BiIn, (100)-cut slab, ~10 Å thick, outermost Bi replaced by As by DFT-PBE => mean density of states in a window of roughly ±0.2 eV centred on EF 0.296 states/eV per atom
MoTaAs2I2 [Cm], 2D sheet, layer count 2 by DFT (LDA) => mean density of states in a window of roughly ±0.2 eV centred on EF 0.419 states/eV per atom
C40 NbSi2 [P6422], (0001) surface, 11.0 Å film by DFT-r2SCAN => mean density of states in a window of roughly ±0.2 eV centred on EF 0.729 states/eV per atom
Hf4CN [Cmmm] by DFT (LDA) => mean density of states in a window of roughly ±0.2 eV centred on EF 0.495 states/eV per atom
CoNiSi4 [R-3m], (11-20) surface, 3.8 Å film by DFT-PBE => mean density of states in a window of roughly ±0.2 eV centred on EF 0.495 states/eV per atom
α-TiCl3 by optB88-vdW => mean density of states in a window of roughly ±0.2 eV centred on EF 0.713 states/eV per atom, spin polarisation in the vicinity of the Fermi level 99.99 %, largest on-site spin moment 0.927 μ_B
SnZrS2Se2 [Pm] by rev-vdW-DF2 => mean density of states in a window of roughly ±0.2 eV centred on EF 0.177 states/eV per atom
(101) fct PtFe surface, 6.5 Å thin film by DFT-PBEsol => mean density of states in a window of roughly ±0.2 eV centred on EF 0.926 states/eV per atom, spin polarisation in the vicinity of the Fermi level -50.37 %, largest on-site spin moment 2.980 μ_B
(010) Pt3TeSSe4 surface [Cm], 7.6 Å thin film by DFT-PBEsol => mean density of states in a window of roughly ±0.2 eV centred on EF 0.508 states/eV per atom
Cu5Ni2 [C2/m] by DFT-PBEsol => mean density of states in a window of roughly ±0.2 eV centred on EF 0.519 states/eV per atom
ordered Nb0.5Ta0.5Si [Amm2] by RPBE => mean density of states in a window of roughly ±0.2 eV centred on EF 0.380 states/eV per atom, ⟨vF⟩ 6.894 10⁵ m/s
TaW [Cmmm], (010) surface, 11.5 Å film by DFT-PBE => mean density of states in a window of roughly ±0.2 eV centred on EF 0.809 states/eV per atom
(100) WGe2 surface [I4/mmm], 8.3 Å thin film by r2SCAN+rVV10 => mean density of states in a window of roughly ±0.2 eV centred on EF 0.498 states/eV per atom
(110) Cr5W2 surface [C2/m], 12.0 Å thin film by optB88-vdW (remark: doubtful) => mean density of states in a window of roughly ±0.2 eV centred on EF 0.952 states/eV per atom
TaAg3 [Pm-3m], (111) surface, 9.6 Å film by DFT-PBEsol => mean density of states in a window of roughly ±0.2 eV centred on EF 1.588 states/eV per atom
(111) cubic Sn3Y surface, 13.4 Å thin film by WC (remark: doubtful) => mean density of states in a window of roughly ±0.2 eV centred on EF 0.583 states/eV per atom